Simulation summary

[r²SCAN, against HSE06's band edges] CsLaMgTe2S (space group Cmc21), Li on Mg's site: acceptor ionization energy ΔEA from the valence band edge = 0.80 eV, depth of the defect's deepest level from the nearer band edge = 0.80 eV, acceptor-related emission peak energy = 1.48 eV, classical capture barrier = 0.84 eV
[r²SCAN+rVV10, against HSE06's band edges] orthorhombic AlGaCuLiS4 (space group P222_1), P_{S}: acceptor ionization energy ΔEA from the valence band edge = 1.20 eV, depth of the defect's deepest level from the nearer band edge = 1.20 eV, classical capture barrier = 4.92 eV
[r²SCAN, against HSE06's band edges] monoclinic Be2CdMgS4 (space group P2_1), P_{S}: acceptor ionization energy ΔEA from the valence band edge = 1.49 eV, depth of the defect's deepest level from the nearer band edge = 1.49 eV, acceptor-related emission peak energy = 2.22 eV, classical capture barrier = 2.57 eV
[r²SCAN, against HSE06's band edges] tetragonal Zn2PI (space group I-42d), Li_{Zn}: acceptor ionization energy ΔEA from the valence band edge = 0.75 eV, depth of the defect's deepest level from the nearer band edge = 0.75 eV
[r²SCAN+rVV10, against HSE06's band edges] monoclinic BeRbCsSiTe4 (space group C2), Al_{Si}: acceptor ionization energy ΔEA from the valence band edge = 0.60 eV, depth of the defect's deepest level from the nearer band edge = 0.60 eV
[r²SCAN, against HSE06's band edges] triclinic Al2InBeAsSe3S (space group P1), N_{Se}: acceptor ionization energy ΔEA from the valence band edge = 0.72 eV, depth of the defect's deepest level from the nearer band edge = 0.72 eV
[r²SCAN, against HSE06's band edges] tetragonal SnZn2S4 (space group I-4), Ag_{Zn}: acceptor ionization energy ΔEA from the valence band edge = 0.84 eV, depth of the defect's deepest level from the nearer band edge = 0.84 eV, defect PL peak position = 1.47 eV, classical capture barrier = 2.03 eV
[r²SCAN, against HSE06's band edges] rhombohedral KScC2O6 (space group R-3), B_{C}: acceptor ionization energy ΔEA from the valence band edge = 2.11 eV, depth of the defect's deepest level from the nearer band edge = 2.11 eV